Calculated properties

GGA-PBE predicts that Ni2ZnGe (Fm-3m) (at 1.5 GPa) (remark: without LO-TO splitting) has a top zone-centre optical mode of 209 cm⁻¹.
r²SCAN predicts that rock salt sodium bromide (Fm-3m, No. 225) (pressure: 3 GPa) has a harmonic mean of the directional hole effective masses of 0.928 m_0 and a melting temperature Tm of 1493 K. When NaBr (Fm-3m) at ambient pressure is measured, the melting point is 735 °C.
GGA-PBE gives Na2NiCl4 (sodium nickel chloride) (I41/amd, No. 141) (moments aligned ferromagnetically) a largest local magnetic moment (spin contribution) of 1.458 μ_B.
GGA-PBE predicts that MgAg (Pm-3m) (on the lattice of MgPd) (remark: doubtful) has an average Fermi velocity of 12.92 10⁵ m/s.
GGA-PBEsol predicts that C5Si4Ti (P3m1, No. 156) has a ρ_calc of 3.375 g/cm^3, a mean NN distance of 1.901 Å, a lattice parameter a of 3.112 Å, a cell parameter along the c axis of 12.92 Å and an average nearest-neighbor distance at the 4-coordinate Ti site of 1.998 Å.
PET-OMat-S (machine-learned potential) gives CuPt-ordered InGaSb2 (R3m) (-2% biaxial strain in the (0001) plane) a strain energy of 7.198 meV/atom and a mean in-plane stress (negative in compression) of -1.775 GPa.
GGA-PBEsol gives Ba2SnZrO6 (barium tin zirconium oxide) (P4/mmm, No. 123) a bulk elastic modulus of 157 GPa.
r²SCAN predicts that stannic oxide (P3221, No. 154) has a computed Eg^dir of 2.432 eV. Measurements on SnO2 (P42/mnm) find a band gap of 3.5 eV (approximate).